MoCl4* → MoCl3* + Cl* on Mo(110) already carrying 10.7 × 10¹⁴ O adatoms/cm² (1.12 nm² cell) was studied in RPBE//rev-vdW-DF2 (remark: it may split as it lands; a ligand has nearly left the adsorbed molecule; the layer has a lower arrangement that the search missed), where its barrier height from the adsorbed reactant to the transition state equals 0.05 eV.

Within optB88-vdW//rev-vdW-DF2, H loss from cyclo[CCH(O)CH2CHCHCH]* to the surface, giving cyclo[CCH(O)CHCHCHCH]* + H*, on Ru(10-11) (remark: the same calculation in rev-vdW-DF2 missed its lab check) is found to have a barrier height from the adsorbed reactant to the transition state of 0.49 eV.

Within optB88-vdW//rev-vdW-DF2, the decomposition of the NH adsorbate to H and N adatoms on tungsten (110) (remark: the same calculation in rev-vdW-DF2 missed its lab check) is found to have a barrier height from the adsorbed reactant to the transition state of 1.29 eV.

Within optB88-vdW//rev-vdW-DF2, SiH2SiH2(a) → 2 SiH2(a) over the Ni/Si-terminated NiSi(111) facet (remark: the same calculation in rev-vdW-DF2 missed its lab check) is found to have a barrier height from the adsorbed reactant to the transition state of 0.23 eV.

Within rev-vdW-DF2, the decomposition of the AlH adsorbate to Al and H adatoms on rhodium (111) (remark: this method missed its lab check; an earlier saddle may be higher) is found to have a barrier height from the adsorbed reactant to the transition state of 0.11 eV.

Within optB88-vdW//rev-vdW-DF2, the reaction Ni(cyclo[CCHCHCHCH])(NO)* → Ni(NO)* + cyclo[CCHCHCHCH]* on Ni-terminated δ-Ni2Si(100) (axes b < a < c) (remark: the same calculation in rev-vdW-DF2 missed its lab check) is found to have a barrier height from the adsorbed reactant to the transition state of 0.65 eV.

Within r²SCAN+rVV10//rev-vdW-DF2, the reaction C2H5* → C2H4* + H* on Al-terminated RuAl(100) precovered with 9.3 Al per nm² (1.07 nm² cell) (remark: the same calculation in rev-vdW-DF2 missed its lab check on clean surfaces' barriers) is found to have a barrier height from the adsorbed reactant to the transition state of 1.53 eV, an E_TS − E(separately adsorbed products) of 1.19 eV and a change in transition-state energy from the clean surface, with both energies relative to the gas of 0.11 eV.

SiI2N(CH3)2* → N(CH3)2* + SiI2* on Si-terminated C54-TiSi2(111) was studied in rev-vdW-DF2 (remark: this method missed its lab check), where its barrier height from the adsorbed reactant to the transition state equals 0.59 eV.

Within RPBE//rev-vdW-DF2, F atom transfer from adsorbed SiF2I2 to the Si-terminated NbSi2(10-12) surface, leaving SiFI2* (remark: a lower path, on which other bonds change too, may exist; DFT didn't follow the whole path; the reactant is unbound in this method, so this means little) is found to have a barrier height from the adsorbed reactant to the transition state of 0.71 eV.

Within optB88-vdW//rev-vdW-DF2, the decomposition of surface-bound CCHCHCHC to surface-bound CCHCHCC and hydrogen adatom on Ir(211) (remark: the same calculation in rev-vdW-DF2 missed its lab check) is found to have a barrier height from the adsorbed reactant to the transition state of 0.96 eV.

PF* → F* + P* on the Si-terminated PtSi(011) surface (b < a < c setting) was studied in optB88-vdW//rev-vdW-DF2 (remark: the same calculation in rev-vdW-DF2 missed its lab check), where its barrier height from the adsorbed reactant to the transition state equals 0.34 eV.

Within r²SCAN+rVV10//rev-vdW-DF2, the reaction BHI2* → BI2* + H* on Cu(111) (remark: the same calculation in rev-vdW-DF2 missed its lab check; only an estimate, as no saddle converged; the top lies below the separated reactants or products) is found to have a barrier height from the adsorbed reactant to the transition state of -0.32 eV and a transition-state energy relative to the gas-phase reactant of -1.20 eV.

the dissociation of Al(acac)(CH3)2* into Al(CH3)2* and acac* on Al/Sc-terminated Al3Sc(111) (acac: acetylacetonate) was studied in optB88-vdW//rev-vdW-DF2 (remark: the same calculation in rev-vdW-DF2 missed its lab check; an earlier saddle may be higher), where its barrier height from the adsorbed reactant to the transition state equals 0.38 eV and its transition-state energy relative to the gas-phase reactant equals -1.26 eV.

Within optB88-vdW//rev-vdW-DF2, the surface step CH2NH(ads) → CH2(ads) + NH(ads) on CsCl-structured RuSi(110) with mixed Ru/Si termination (remark: the same calculation in rev-vdW-DF2 missed its lab check) is found to have a barrier height from the adsorbed reactant to the transition state of 1.43 eV and a transition-state energy relative to the gas-phase reactant of 0.24 eV.

the reaction CH3C(O)NCH2* → CH3C(O)NCH* + H* on Ni(111) was studied in optB88-vdW//rev-vdW-DF2 (remark: the same calculation in rev-vdW-DF2 missed its lab check), where its barrier height from the adsorbed reactant to the transition state equals 0.79 eV and its transition-state energy relative to the gas-phase reactant equals -1.39 eV.

SiHOH(ads) → OH(ads) + SiH(ads) on Mo5Si3(110) with Si termination was studied in RPBE//rev-vdW-DF2, where its barrier height from the adsorbed reactant to the transition state equals 0.96 eV.

Al(CH2CHCH2)(CH3)2* → Al(CH3)2* + CH2CHCH2* on Al/Co-terminated CoAl(110) was studied in rev-vdW-DF2 (remark: this method missed its lab check; a bond is so stretched that an adsorbate may be little more than its pieces; only an estimate, as no saddle converged), where its barrier height from the adsorbed reactant to the transition state equals 0.07 eV.

the reaction SiI3N(C(CH3)(NCH3))(CH3)* → SiI2N(C(CH3)(NCH3))(CH3)* + I* on Si-terminated MnP-type RhSi(011) (axes b < a < c) was studied in r²SCAN+rVV10//rev-vdW-DF2 (remark: the same calculation in rev-vdW-DF2 missed its lab check; a lower, chelated state may have been missed), where its barrier height from the adsorbed reactant to the transition state equals 0.06 eV.

Within rev-vdW-DF2, SiH3CH3* → SiH2CH3* + H* on Co/Si-terminated CoSi(100) (remark: this method missed its lab check; it probably has a faster way to split) is found to have a barrier height from the adsorbed reactant to the transition state of 0.20 eV and a transition-state energy relative to the gas-phase reactant of -1.01 eV.